Relaxed structures from a DFT study of Co on Si's site at the 30° Shockley partial in Si (Fd-3m)

They can include metastable forms and reference structures, such as a clean host or a free molecule. Learned potentials proposed many of the starting structures, and made any amorphous part.

The defect in the dipole's cell (CoSi575, charge -1, net moment 2 μB), relaxed in r2SCAN:
576
Lattice="20.5541 -18.8822 0.9265 19.5229 18.8822 -0.7957 0 0 15.3992" pbc="T T T"
Si 11.991 9.033 -0.312
Si 27.568 9.819 -0.272
Si 25.385 6.665 -0.183
Si 25.363 9.014 -0.189
Si 14.232 9.811 -0.198
Si 14.257 12.179 -0.178
Si 16.551 3.531 -0.083
Si 23.228 3.527 -0.074
Si 16.5 5.888 -0.148
Si 23.173 5.879 -0.127
Si 18.726 6.667 -0.122
Si 18.707 9.023 -0.137
Si 20.931 9.806 -0.136
Si 20.939 12.163 -0.107
Si 23.159 12.948 -0.134
Si 16.5 12.954 -0.115
Si 23.194 15.305 -0.068
Si 21.02 2.739 -0.045
Si 16.558 15.314 -0.043
Si 18.8 16.106 -0.018
Si 12.38 -0.412 0.142
Si 18.918 -0.398 0.084
Si 14.552 0.388 0.07
Si 21.124 0.385 0.063
Si 12.423 -2.78 0.267
Si 25.749 -2.75 0.27
Si 28.091 -6.655 0.416
Si 10.288 -6.038 0.432
Si 10.285 -3.73 0.435
Si 30.332 -5.854 0.536
Si 30.343 -3.477 0.487
Si 8.049 -6.731 0.551
Si 5.878 -2.774 0.669
Si 32.602 -2.728 0.841
Si 5.952 -0.392 0.847
Si 3.788 0.41 0.937
Si 39.542 -0.406 1.059
Si 37.347 0.395 1.105
Si 4.062 2.765 1.161
Si 6.331 3.532 1.244
Si 32.802 -0.38 1.263
Si 6.376 5.897 1.322
Si 33.103 3.597 1.417
Si 33.126 5.936 1.468
Si 8.625 6.65 1.523
Si 30.894 2.854 1.624
Si 28.699 6.697 1.589
Si 28.687 9.039 1.62
Si 10.879 9.833 1.594
Si 9.186 -0.625 1.717
Si 10.949 2.695 1.683
Si 13.135 5.881 1.686
Si 26.507 5.868 1.721
Si 15.357 9.03 1.74
Si 24.254 9.797 1.745
Si 13.173 3.517 1.765
Si 26.556 3.507 1.751
Si 19.842 5.88 1.811
Si 15.367 6.668 1.762
Si 22.06 6.663 1.798
Si 22.038 9.015 1.786
Si 17.589 9.809 1.785
Si 24.254 12.146 1.772
Si 17.607 12.169 1.813
Si 19.837 12.953 1.828
Si 28.795 -0.394 1.911
Si 17.679 2.743 1.866
Si 24.348 2.739 1.852
Si 19.897 3.525 1.869
Si 19.888 15.311 1.899
Si 22.113 16.107 1.881
Si 15.597 -0.401 2.044
Si 22.257 -0.403 1.992
Si 11.246 0.367 2.039
Si 17.803 0.39 2.006
Si 24.454 0.386 1.963
Si 17.956 -16.119 2.085
Si 20.183 -15.321 2.073
Si 20.236 -12.964 2.147
Si 20.177 -3.537 2.12
Si 15.726 -2.756 2.131
Si 22.393 -2.755 2.128
Si 15.815 -12.164 2.197
Si 22.466 -12.178 2.167
Si 15.819 -9.815 2.225
Si 22.485 -9.819 2.199
Si 18.034 -9.03 2.191
Si 24.718 -9.038 2.25
Si 18.014 -6.676 2.181
Si 24.709 -6.677 2.23
Si 13.569 -5.911 2.241
Si 20.231 -5.892 2.174
Si 13.527 -3.556 2.193
Si 26.903 -3.526 2.234
Si 30.861 0.596 2.244
Si 11.385 -9.075 2.34
Si 26.94 -5.888 2.314
Si 9.171 -2.886 2.327
Si 29.131 -2.707 2.326
Si 29.2 -9.849 2.411
Si 11.375 -6.735 2.367
Si 31.456 -6.672 2.486
Si 6.943 -5.958 2.495
Si 6.962 -3.619 2.544
Si 33.703 -5.908 2.669
Si 33.751 -3.543 2.743
Si 7.256 0.366 2.696
Si 36.016 -2.776 2.819
Si 2.716 -0.405 2.854
Si 0.524 0.399 2.903
Si 36.282 -0.418 3.027
Si 34.113 0.379 3.108
Si 7.476 2.707 3.152
Si 34.192 2.759 3.293
Si 32.023 6.709 3.413
Si 9.747 3.434 3.54
Si 29.787 3.705 3.519
Si 9.752 5.826 3.483
Si 29.784 6.014 3.529
Si 11.994 9.026 3.546
Si 11.989 6.647 3.587
Si 27.582 9.804 3.573
Si 14.317 2.737 3.733
Si 27.648 2.755 3.694
Si 16.494 5.883 3.703
Si 23.182 5.88 3.72
Si 18.721 6.665 3.729
Si 25.396 6.662 3.655
Si 18.706 9.023 3.712
Si 25.37 9.014 3.655
Si 14.232 9.812 3.656
Si 20.93 9.807 3.714
Si 14.255 12.181 3.68
Si 20.945 12.165 3.741
Si 16.497 12.954 3.742
Si 23.167 12.952 3.712
Si 27.696 0.387 3.829
Si 21.026 2.741 3.803
Si 16.544 3.525 3.77
Si 23.234 3.527 3.774
Si 16.551 15.313 3.819
Si 23.215 15.31 3.777
Si 18.79 16.106 3.839
Si 18.949 -0.397 3.928
Si 25.52 -0.4 3.926
Si 21.149 0.387 3.91
Si 21.272 -16.115 3.991
Si 16.877 -15.318 4.035
Si 23.515 -15.321 4.019
Si 19.056 -2.751 4.034
Si 12.227 -0.43 4.049
Si 14.441 0.386 3.953
Si 16.913 -12.962 4.104
Si 23.574 -12.961 4.096
Si 19.133 -12.174 4.081
Si 19.144 -9.817 4.113
Si 21.367 -9.033 4.121
Si 21.35 -6.676 4.108
Si 16.902 -5.894 4.107
Si 23.576 -5.897 4.14
Si 16.849 -3.541 4.056
Si 23.526 -3.54 4.076
Si 12.416 -2.777 4.124
Si 25.746 -2.747 4.121
Si 25.816 -12.185 4.164
Si 12.506 -9.841 4.237
Si 25.843 -9.818 4.189
Si 14.711 -9.033 4.16
Si 14.692 -6.684 4.155
Si 28.084 -9.037 4.309
Si 28.092 -6.657 4.265
Si 10.245 -5.919 4.288
Si 10.226 -3.557 4.298
Si 30.342 -3.453 4.31
Si 8.046 -6.731 4.401
Si 30.333 -5.841 4.366
Si 5.919 -2.792 4.511
Si 6.131 -0.429 4.635
Si 32.63 -2.737 4.662
Si 3.923 0.392 4.741
Si 30.925 0.604 4.702
Si 39.495 -0.407 4.948
Si 32.983 -0.403 5.009
Si 37.303 0.395 5.007
Si 4.082 2.757 5.001
Si 6.345 3.522 5.078
Si 33.129 3.608 5.24
Si 6.384 5.891 5.164
Si 33.137 5.946 5.314
Si 30.928 2.859 5.352
Si 8.63 6.65 5.37
Si 10.875 9.847 5.441
Si 10.921 2.681 5.549
Si 13.126 5.87 5.543
Si 28.694 6.721 5.491
Si 28.686 9.056 5.495
Si 13.158 3.501 5.622
Si 26.542 3.543 5.62
Si 26.498 5.896 5.582
Si 15.361 6.66 5.613
Si 22.063 6.663 5.645
Si 15.356 9.023 5.59
Si 22.038 9.015 5.634
Si 17.59 9.805 5.635
Si 24.254 9.796 5.59
Si 24.25 12.144 5.623
Si 28.98 -0.359 5.688
Si 17.685 2.745 5.713
Si 24.344 2.745 5.708
Si 19.901 3.526 5.717
Si 19.845 5.881 5.659
Si 17.611 12.164 5.662
Si 19.841 12.952 5.675
Si 19.896 15.31 5.743
Si 22.124 16.108 5.723
Si 17.829 0.392 5.835
Si 24.441 0.391 5.845
Si 17.952 -16.117 5.945
Si 20.18 -15.318 5.93
Si 15.633 -0.401 5.853
Si 22.246 -0.4 5.863
Si 20.234 -12.96 6
Si 15.823 -12.157 6.043
Si 22.464 -12.171 6.021
Si 18.038 -9.026 6.043
Si 18.015 -6.673 6.035
Si 20.232 -5.89 6.028
Si 13.535 -3.558 6.042
Si 20.178 -3.535 5.973
Si 15.733 -2.755 5.974
Si 22.394 -2.753 5.983
Si 11.09 0.348 5.989
Si 15.822 -9.809 6.076
Si 22.487 -9.812 6.05
Si 24.721 -9.029 6.101
Si 24.717 -6.665 6.081
Si 13.576 -5.91 6.084
Si 26.92 -3.504 6.082
Si 11.387 -9.071 6.167
Si 11.38 -6.734 6.169
Si 26.952 -5.873 6.16
Si 29.157 -2.686 6.158
Si 29.201 -9.848 6.261
Si 31.444 -6.651 6.335
Si 6.937 -5.963 6.349
Si 9.144 -2.875 6.304
Si 6.944 -3.625 6.422
Si 33.693 -5.898 6.524
Si 33.732 -3.531 6.606
Si 35.995 -2.767 6.676
Si 2.778 -0.404 6.653
Si 0.586 0.399 6.715
Si 7.091 0.395 6.65
Si 36.164 -0.401 6.918
Si 9.141 -0.622 6.961
Si 33.962 0.419 7.012
Si 7.447 2.726 7.023
Si 34.159 2.782 7.151
Si 9.744 5.834 7.338
Si 32.029 6.715 7.262
Si 9.731 3.445 7.396
Si 29.848 3.553 7.353
Si 29.827 5.91 7.37
Si 11.982 6.656 7.437
Si 11.989 9.038 7.395
Si 27.568 9.822 7.428
Si 27.658 2.768 7.537
Si 25.381 6.677 7.51
Si 25.361 9.023 7.506
Si 14.232 9.812 7.502
Si 14.257 12.179 7.525
Si 27.846 0.422 7.625
Si 14.331 2.736 7.579
Si 16.551 3.532 7.619
Si 23.228 3.529 7.628
Si 16.5 5.888 7.553
Si 23.174 5.882 7.572
Si 18.727 6.667 7.578
Si 18.708 9.024 7.563
Si 20.932 9.806 7.565
Si 20.94 12.163 7.594
Si 23.16 12.947 7.565
Si 16.5 12.954 7.586
Si 23.195 15.304 7.633
Si 25.636 -0.386 7.742
Si 21.021 2.74 7.655
Si 16.558 15.314 7.66
Si 18.801 16.107 7.682
Si 21.288 -16.114 7.835
Si 12.379 -0.412 7.843
Si 18.925 -0.396 7.791
Si 14.55 0.388 7.772
Si 21.134 0.387 7.776
Si 16.861 -15.318 7.89
Si 23.528 -15.321 7.86
Si 23.581 -12.961 7.94
Si 19.131 -12.172 7.934
Si 16.846 -3.536 7.909
Si 23.54 -3.528 7.926
Si 19.055 -2.75 7.888
Si 16.909 -12.96 7.956
Si 25.823 -12.188 8.009
Si 19.147 -9.815 7.964
Si 25.846 -9.818 8.037
Si 14.708 -9.034 8.012
Si 21.371 -9.028 7.972
Si 14.685 -6.684 8.008
Si 21.359 -6.67 7.958
Si 16.896 -5.89 7.96
Si 23.586 -5.886 7.99
Si 12.423 -2.78 7.967
Si 25.765 -2.736 7.972
Si 12.494 -9.821 8.088
Si 28.09 -6.649 8.118
Si 10.289 -6.037 8.132
Si 10.285 -3.729 8.135
Si 28.084 -9.031 8.158
Si 30.324 -5.82 8.221
Si 30.324 -3.426 8.178
Si 8.049 -6.729 8.251
Si 5.878 -2.775 8.369
Si 32.604 -2.716 8.529
Si 5.951 -0.392 8.547
Si 3.787 0.411 8.639
Si 39.553 -0.407 8.761
Si 37.363 0.396 8.809
Si 32.843 -0.373 8.94
Si 4.063 2.766 8.861
Si 6.331 3.534 8.944
Si 6.377 5.9 9.023
Si 33.116 3.611 9.117
Si 33.135 5.948 9.168
Si 8.625 6.656 9.224
Si 30.905 2.887 9.318
Si 28.703 6.713 9.3
Si 28.69 9.051 9.324
Si 10.872 9.859 9.292
Si 9.185 -0.625 9.417
Si 10.949 2.695 9.383
Si 13.135 5.882 9.386
Si 26.502 5.908 9.42
Si 15.356 9.032 9.441
Si 24.255 9.796 9.446
Si 13.173 3.518 9.466
Si 26.544 3.563 9.46
Si 19.844 5.88 9.512
Si 15.367 6.669 9.462
Si 22.062 6.663 9.499
Si 22.039 9.016 9.486
Si 17.59 9.81 9.485
Si 24.255 12.146 9.473
Si 17.606 12.17 9.514
Si 19.837 12.954 9.528
Si 28.826 -0.335 9.641
Si 17.681 2.743 9.566
Si 24.355 2.746 9.551
Si 19.899 3.525 9.57
Si 19.887 15.311 9.6
Si 22.113 16.107 9.581
Si 15.599 -0.401 9.745
Si 22.304 -0.392 9.694
Si 11.245 0.367 9.739
Si 17.804 0.391 9.709
Si 24.52 0.395 9.676
Si 17.962 -16.117 9.788
Si 20.187 -15.318 9.774
Si 20.239 -12.96 9.848
Si 20.192 -3.529 9.822
Si 15.727 -2.755 9.831
Si 22.412 -2.745 9.835
Si 15.823 -12.156 9.897
Si 22.469 -12.173 9.868
Si 15.825 -9.807 9.926
Si 22.49 -9.813 9.9
Si 18.04 -9.023 9.892
Si 18.021 -6.67 9.882
Si 24.718 -6.665 9.933
Si 13.571 -5.907 9.942
Si 20.24 -5.884 9.876
Si 13.529 -3.554 9.893
Si 26.917 -3.502 9.943
Si 30.913 0.623 9.873
Si 11.389 -9.068 10.043
Si 24.722 -9.029 9.951
Si 26.948 -5.869 10.016
Si 9.17 -2.886 10.027
Si 29.133 -2.66 10.037
Si 29.2 -9.841 10.113
Si 11.376 -6.73 10.068
Si 31.442 -6.634 10.188
Si 6.944 -5.959 10.196
Si 6.962 -3.62 10.244
Si 33.698 -5.899 10.366
Si 33.739 -3.536 10.444
Si 7.255 0.366 10.396
Si 36.009 -2.772 10.517
Si 2.715 -0.406 10.557
Si 0.524 0.399 10.608
Si 36.289 -0.418 10.726
Si 34.122 0.378 10.806
Si 7.476 2.708 10.851
Si 34.191 2.756 10.993
Si 32.03 6.715 11.114
Si 9.747 3.436 11.239
Si 29.797 3.712 11.225
Si 9.752 5.828 11.182
Si 29.795 6.019 11.234
Si 11.99 9.036 11.24
Si 11.987 6.654 11.283
Si 27.583 9.804 11.279
Si 14.318 2.736 11.431
Si 27.645 2.803 11.376
Si 16.495 5.884 11.403
Si 23.184 5.88 11.421
Si 18.722 6.665 11.428
Si 25.396 6.667 11.366
Si 18.706 9.023 11.411
Si 25.369 9.018 11.361
Si 14.23 9.818 11.354
Si 20.931 9.807 11.414
Si 14.25 12.187 11.379
Si 20.945 12.164 11.441
Si 23.168 12.95 11.413
Si 16.493 12.956 11.442
Si 21.03 2.741 11.502
Si 16.544 3.526 11.47
Si 23.239 3.527 11.476
Si 16.545 15.316 11.517
Si 23.216 15.308 11.477
Si 18.786 16.107 11.538
Si 18.961 -0.395 11.623
Si 25.632 -0.354 11.649
Si 21.166 0.388 11.604
Si 27.832 0.475 11.62
Si 21.273 -16.114 11.692
Si 16.875 -15.317 11.735
Si 23.516 -15.318 11.72
Si 19.06 -2.749 11.733
Si 12.226 -0.43 11.748
Si 14.439 0.386 11.652
Si 16.915 -12.961 11.805
Si 23.576 -12.958 11.796
Si 19.135 -12.17 11.782
Si 19.148 -9.812 11.814
Si 21.373 -9.025 11.821
Si 21.362 -6.666 11.809
Si 16.905 -5.892 11.807
Si 23.59 -5.878 11.843
Si 16.852 -3.539 11.755
Si 23.559 -3.517 11.782
Si 12.416 -2.776 11.824
Si 25.785 -2.709 11.841
Si 25.818 -12.18 11.864
Si 12.511 -9.837 11.938
Si 25.847 -9.81 11.889
Si 14.714 -9.03 11.861
Si 14.695 -6.681 11.855
Si 28.085 -9.023 12.01
Si 28.097 -6.639 11.97
Si 10.245 -5.918 11.99
Si 10.226 -3.557 11.999
Si 8.046 -6.731 12.103
Si 30.324 -5.788 12.075
Si 30.316 -3.377 12.061
Si 5.919 -2.793 12.211
Si 6.131 -0.43 12.335
Si 30.84 0.514 12.296
Si 32.625 -2.724 12.362
Si 3.923 0.392 12.442
Si 32.947 -0.389 12.685
Si 39.487 -0.406 12.652
Si 37.292 0.395 12.713
Si 4.082 2.757 12.7
Si 6.345 3.523 12.777
Si 33.099 3.577 12.936
Si 6.385 5.892 12.862
Si 30.904 2.772 13.036
Si 33.125 5.921 13.013
Si 8.63 6.652 13.068
Si 10.874 9.852 13.136
Si 10.922 2.681 13.248
Si 13.126 5.871 13.238
Si 28.698 6.71 13.197
Si 28.688 9.048 13.199
Si 13.158 3.502 13.319
Si 26.55 3.533 13.33
Si 26.501 5.886 13.291
Si 15.361 6.662 13.311
Si 22.063 6.662 13.345
Si 15.354 9.025 13.287
Si 22.038 9.014 13.334
Si 17.589 9.805 13.333
Si 24.254 9.794 13.295
Si 24.25 12.143 13.326
Co 29.015 -0.354 13.389
Si 17.686 2.744 13.411
Si 24.349 2.742 13.41
Si 19.902 3.526 13.415
Si 19.846 5.881 13.358
Si 17.61 12.165 13.36
Si 19.84 12.952 13.374
Si 19.894 15.31 13.441
Si 22.123 16.107 13.421
Si 15.633 -0.401 13.549
Si 17.83 0.392 13.527
Si 24.46 0.388 13.539
Si 17.948 -16.117 13.646
Si 20.177 -15.318 13.63
Si 22.26 -0.399 13.556
Si 20.235 -12.959 13.7
Si 15.813 -12.17 13.743
Si 22.465 -12.168 13.72
Si 22.492 -9.807 13.75
Si 18.034 -9.03 13.743
Si 18.014 -6.676 13.734
Si 20.232 -5.891 13.726
Si 13.535 -3.558 13.741
Si 20.181 -3.536 13.67
Si 15.732 -2.756 13.672
Si 22.397 -2.752 13.68
Si 11.09 0.348 13.688
Si 15.818 -9.818 13.776
Si 24.726 -9.019 13.801
Si 24.73 -6.652 13.782
Si 13.576 -5.912 13.784
Si 26.972 -3.461 13.8
Si 11.387 -9.074 13.868
Si 11.379 -6.737 13.869
Si 26.964 -5.842 13.865
Si 29.202 -9.846 13.958
Si 31.44 -6.645 14.028
Si 9.144 -2.875 14.005
Si 29.202 -2.572 13.968
Si 6.937 -5.962 14.051
Si 6.944 -3.624 14.122
Si 33.688 -5.893 14.225
Si 33.727 -3.525 14.304
Si 7.092 0.395 14.349
Si 35.989 -2.765 14.377
Si 2.776 -0.405 14.353
Si 0.582 0.398 14.416
Si 36.129 -0.399 14.618
Si 9.142 -0.622 14.66
Si 33.912 0.414 14.711
Si 7.447 2.726 14.721
Si 34.145 2.774 14.848
Si 29.832 3.489 15.041
Si 9.745 5.833 15.035
Si 32.017 6.695 14.959
Si 9.732 3.444 15.095
Si 29.823 5.862 15.068
Si 11.984 6.653 15.133
Si 27.823 0.281 15.242
Si 27.655 2.663 15.222
Si 14.331 2.736 15.277
Si 21.286 -16.115 15.534
Si 25.599 -0.402 15.468
Si 16.849 -15.324 15.588
Si 23.526 -15.322 15.559
Si 23.58 -12.962 15.639
Si 19.125 -12.177 15.633
Si 16.842 -3.54 15.607
Si 23.53 -3.541 15.624
Si 19.05 -2.752 15.583
Si 16.903 -12.967 15.655
Si 25.822 -12.19 15.707
Si 19.143 -9.82 15.663
Si 25.846 -9.82 15.735
Si 14.702 -9.043 15.71
Si 21.367 -9.034 15.671
Si 14.681 -6.691 15.706
Si 21.354 -6.678 15.657
Si 16.892 -5.895 15.658
Si 23.579 -5.895 15.688
Si 12.489 -9.837 15.786
Si 28.083 -9.036 15.856
